Calculated properties

Q: What does r2SCAN+rVV10 give for a free-standing (201) film of 5 cation layers cut from antipolar orthorhombic (Pbca) HfO2 (indexed on a 10.0 × 5.2 × 5.0 Å cell, bare) (remark: not checked against measurements; it may have no barrier to the lower form; only metastable)?
A: The mean bond length in cation layer 1 (counted from the face with the higher vacuum level) is 2.071 Å, the mean bond length in cation layer 2 (counted from the face with the higher vacuum level) is 2.128 Å, the mean bond length in cation layer 3 (counted from the face with the higher vacuum level) is 2.148 Å, the mean bond length in cation layer 4 (counted from the face with the higher vacuum level) is 2.135 Å and the mean bond length in cation layer 5 (counted from the face with the higher vacuum level) is 2.055 Å.

Task: estimate the r2SCAN+rVV10 result for a free-standing (111) slab of polar orthorhombic (Pca21) ZrO2 with 2 cation layers (polar axis c, with 4 × (O replaced by 2 F) on each face per 46 Å² cell, faces named by its polarization as cut) (remark: not checked against measurements; the film left that phase as it relaxed, and what it became depends on the search; the phase may yet survive in DFT).
Answer: mean bond length in cation layer 1 (counted from the polarization's positive face) 2.096 Å and mean bond length in cation layer 2 (counted from the polarization's positive face) 2.107 Å